First-principles data

Calculations on interstitial N (1.2 Å outside the electrode's outer plane; nearest its centre are N at 0.0 Å, N at 1.4 Å and Ti at 2.0 Å) in a stack of TiN(001)/a-HfO2/TiN(001) MIM structure with 5.2 added oxygen atoms per nm² with PBEsol on r²SCAN geometries (remark: atoms' shifts narrowly missed their lab check; one small model of the interface; the stack has a lower, rebuilt form; includes a wider rearrangement of the stack) yield a change in initial-state N 1s binding energy caused by the defect at one atom 1.4 Å from its centre of 1.16 eV, a change in Ti 2p binding energy on introducing the defect (initial-state model, single atom, lower in value of 2 kinds of site 2.0 Å from the defect centre) of -0.36 eV, a defect-induced chemical shift of the titanium 2p binding energy (initial state, one atom, higher-valued of 2 environments at 2.0 Å from the defect centre) of 0.21 eV, a change in initial-state Hf 4f binding energy caused by the defect at one atom 2.3 Å from its centre of -0.04 eV, a change in initial-state O 1s binding energy caused by the defect at one atom 2.6 Å from its centre of -0.53 eV and a defect-induced O 1s core-level binding energy shift (initial-state approximation, mean of 2 atoms at 2.7 Å from the defect centre, lower-valued of 2 groups there) of 0.04 eV.
With PBEsol on HSE06 geometries, we obtain for an N vacancy (charge -1; 5.1 Å into the amorphous Si3N4 from the interface at the Ga face (0001) of GaN; nearest its centre are Si at 1.4 Å, Si at 1.9 Å and N at 2.6 Å) in a stack of Si3N4 on polar GaN surfaces (remark: atoms' shifts narrowly missed their lab check; one small model of the interface; includes a wider rearrangement of the stack) an initial-state N 1s core-electron binding energy shift (ΔCEBE) induced by the defect on one atom lying 3.1 Å from its centre, the 3rd of 3 classes at that radius from highest to lowest value of -0.68 eV, a defect-induced ΔEB(N 1s) (initial state, one atom 3.1 Å from the defect center, 2nd highest of 3 distinct values there) of -0.34 eV, a defect-induced chemical shift of the nitrogen 1s binding energy (initial state, one atom, highest value among 3 environments at 3.1 Å from the defect centre) of -0.12 eV, a change in Si 2p binding energy on introducing the defect (initial-state model, single atom, lower in value of 2 kinds of site 3.1 Å from the defect centre) of -1.30 eV, a defect-induced chemical shift of the silicon 2p binding energy (initial state, one atom, higher-valued of 2 environments at 3.1 Å from the defect centre) of -0.61 eV and a defect-induced N 1s XPS binding energy shift in the initial-state approximation, averaged over 2 atoms located 3.2 Å from the center of the defect of -0.84 eV.
Calculations on an N dangling bond (backed by two Si) (charge +1; 0.7 Å into the Si from the interface; nearest its centre are N at 0.0 Å, Si at 1.7 Å and Si at 1.8 Å) in a stack of Si3N4 on Si(001) with PBEsol on HSE06 geometries (remark: atoms' shifts narrowly missed their lab check; one small model of the interface) yield a change in initial-state N 1s binding energy caused by the defect at one atom 3.8 Å from its centre of 0.09 eV, a change in initial-state N 1s binding energy caused by the defect at one atom 3.9 Å from its centre of 0.29 eV and a change in initial-state Si 2p binding energy caused by the defect at one atom 4.0 Å from its centre of 0.25 eV.
With PBEsol on HSE06 geometries, we obtain for an N vacancy (charge -1; 2.3 Å into the amorphous Si3N4 from the interface at the N face (000-1) of Al0.25Ga0.75N; nearest its centre are H at 1.2 Å, N at 1.8 Å and Si at 2.0 Å) in a stack of Si3N4 on polar Al0.25Ga0.75N surfaces (remark: atoms' shifts narrowly missed their lab check; one small model of the interface; includes a wider rearrangement of the stack; a bond of the stack has broken) a mean defect-induced chemical shift of the nitrogen 1s binding energy (initial state, 2 atoms, higher-valued of 2 environments at 3.6 Å from the defect centre) of -0.29 eV.